When the band of the symmetric C-H stretch of CH3 bonded to Si (3 modes per cell) at the reacting site before the step O-SiMe3* + GaMe3 → O-GaMe2* + SiMe4 (earlier: SiMe3(NMe2) binds at O-H and loses NMe2 as HNMe2) on low-cristobalite SiO2(101) (single-silanol coverage: 4.9 nm⁻²) (1.6 nm² cell) is calculated with PBEsol (remark: not checked against measurements), the infrared band strength per cell for out-of-plane polarisation is 1.6 km/mol.